{"formula": "melt-quenched amorphous InGaZnO4 (quench rate 3 K/ps)", "case": "O atom (bonded to 1 Ga and 2 Zn; 3.60 Å from the defect) at an O vacancy holding one H (charge +1; as H on metal; the missing O was bonded to 3 In and 1 Zn; nearest metals In at 2.1 Å, In at 2.1 Å, In at 2.5 Å, Zn at 2.7 Å and Ga at 3.1 Å)", "xc": "LAK on r2SCAN geometries", "remark": "such values missed their lab check; a learned potential made the glass", "quadrupole coupling C_Q of ¹⁷O [MHz]": 4.70}